Calculated properties

rock-salt GaN
functional: r²SCANh
remark: doubtful: it includes the strain energy of another functional's geometry
ΔE relative to the WZ phase: 473.4 meV atom⁻¹

beryllium sulfide (BeS) [Fm-3m]
functional: PET-OMat-S (machine-learned potential)
ΔE relative to the WZ phase: 549.7 meV atom⁻¹

aluminum nitride (AlN) [P63/mmc]
functional: PBEsol+D3(BJ)
remark: doubtful: it includes the strain energy of another functional's geometry
ΔE relative to the WZ phase: 220.7 meV atom⁻¹